First-principles data

## LaPt2Si (#63)
r²SCAN results
bulk modulus: 134 GPa